Computed values

| Compound | Symmetry | System | Theory | Result |
|---|---|---|---|---|
| spinel Y2CdS4 | Fd-3m | +3% biaxial strain in the (001) plane | r2SCAN meta-GGA | minimum optical phonon frequency ω_min at the Γ point (imaginary modes negative) 58.06 cm-1; average high-frequency dielectric constant 5.526; long-wavelength index of refraction (isotropic average) 2.351 |
| BaCaHf2O6 | I-42m | - | DFT (PBEsol) | electron effective mass 0.95 mₑ |
| Ti4GaAl3 | Pmmm | - | r2SCAN meta-GGA | DOS at EF 0.788 states/eV per atom |
| HfZr2C2N | P3m1 | - | PET-OMAD-S (machine-learned potential) | minimum optical phonon frequency ω_min at the Γ point (imaginary modes negative) 119.1 cm-1 |